## InGaZnO4 in P2/m, interstitial O, Ga and Zn ordered in rows, charge -1, spin 1/2, about Cs symmetry, nucleus: In with 7 O at 2.17 to 2.36 Å, 3.94 Å from the atom with the most spin
hybrid DFT (HSE06) results
remark: this charge is never the stable one; the state is in doubt
¹¹⁵In nuclear quadrupole coupling constant: 183 MHz
EFG asymmetry (V$_{xx}$ − V$_{yy}$)/V$_{zz}$: 0.55
local spin population from Voronoi analysis: -0.001 electrons
atomic s spin population ρ$_s$ (PAW sphere): -0.003 electrons
PAW-sphere p spin population of the atom: -0.001 electrons
d-orbital spin population in the atom's PAW sphere: 0.002 electrons

## bixbyite In$_2$O$_3$ in Ia-3, no. 206, Mg-vacancy pair (Mg$_{\mathrm{In}}$–Vac$_{\mathrm{In}}$), charge 0, spin 1, on the In site with 6 O at a mean 2.18 Å and the In site with 6 O at a mean 2.19 Å, about C1 symmetry, nucleus: In with 5 O at 2.08 to 2.18 Å, 3.62 Å from the atom with the most spin
hybrid DFT (HSE06) results
¹¹⁵In nuclear quadrupole coupling constant: 348 MHz
EFG asymmetry (V$_{xx}$ − V$_{yy}$)/V$_{zz}$: 0.05
local spin population from Voronoi analysis: 0.002 electrons
atomic s spin population ρ$_s$ (PAW sphere): -0.001 electrons
d-orbital spin population in the atom's PAW sphere: 0.001 electrons